When a slab cut parallel to the (110) plane of Ir8Ru (~12 Å slab cut parallel to {100} of the cubic parent structure, with Au occupying the outermost Ir sites) is calculated with DFT (PBEsol), the calculated bandgap is 0.00 eV.